Calculated properties

| crystal | symmetry | functional | result |
|---|---|---|---|
| Au3Sc5 | P6_3/mcm, #193 | r²SCAN+rVV10 | ΔEf -0.68 eV atom⁻¹ |
| Pb2AlZr5 | I4/mcm, #140 | DFT (r2SCAN) | theoretical band-gap energy 0.00 eV |